First-principles data

ZrTi2S6 [P-31m] by r²SCAN+rVV10 -> energy of formation -1.59 eV/atom
RbIrS2 [R3m] by DFT-r2SCAN -> energy of formation -0.83 eV/atom